Simulation summary

1. Br$_{8}$C$_{10}$ in P2$_{1}$/c: HSE03+SOC computed E$_{gap}$ 2.62 eV
2. NiO$_{6}$SSr in P312, -0.5% (0001) biaxial strain: HLE17 computed E$_{gap}$ 1.48 eV
3. Y4PtGa3 in Imm2, at 1.5 GPa: DFT-HSE06 computed E$_{gap}$ 0.00 eV
4. BrTe in C2/m, [010]–[100] shear strain: +3.38%: HSE06@PBE computed E$_{gap}$ 1.39 eV
5. O$_{6}$V$_{3}$Zr in R$\bar{3}$, at the lattice parameters of ZrNb$_{3}$O$_{6}$: DFT-HSE06 (remark: doubtful: the cells may be in different spin or electronic states, so their differences needn't come from the stated change) computed E$_{gap}$ 2.21 eV
6. tin monoselenide in Pm$\bar{3}$m, at the lattice parameters of SnTe: DFT-HSE06 computed E$_{gap}$ 0.00 eV; vs experiment: unstrained SnSe (orthorhombic, Pnma): band gap 0.9 eV
7. ScRh4In3 in Pmmm, -3% uniaxial strain along [010]: DFT-PBEsol computed E$_{gap}$ 0.00 eV
8. Rb$_{2}$Se$_{5}$Si$_{2}$ in C2/c, -3.6% (001) biaxial strain: N12-SX computed E$_{gap}$ 3.53 eV
9. BiAs7O12 in P1: DD-RSH-CAM computed E$_{gap}$ 4.39 eV
10. copper(III) fluoride in C2/m: HSE06+D3(BJ) computed E$_{gap}$ 3.24 eV
11. tetragonal perovskite BTO, [100]–[001] shear strain: +5.4%: SCAN computed E$_{gap}$ 2.41 eV; vs experiment: unstrained BaTiO3 (tetragonal, P4mm): band gap 3.3 eV
12. HgMg$_{2}$SSe$_{3}$Zn in Pm, pressurized to 2 GPa: HSEsol computed E$_{gap}$ 1.83 eV
13. Pt3O4 in Pm-3n, -0.5% uniaxial strain along [001]: SG4 computed E$_{gap}$ 0.00 eV
14. AlGa$_{4}$P$_{5}$ in R3m, +2.4% (0001) biaxial strain: DFT-PBEsol computed E$_{gap}$ 1.14 eV
15. C$_{6}$H$_{14}$N$_{8}$NiO$_{2}$ in P2$_{1}$/c, pressurized to 8 GPa: DFT-HSE06 computed E$_{gap}$ 2.74 eV
16. Pb$_{3}$Si$_{13}$ in R3m, ε_[0001] = +1.5%, uniaxial: DFT-r2SCAN computed E$_{gap}$ 0.00 eV